Simulation summary

Within r2SCAN+rVV10, Sr4LaTe5 [I4/mmm] is found to have a DOS at the Fermi level of 0.21 per eV per atom.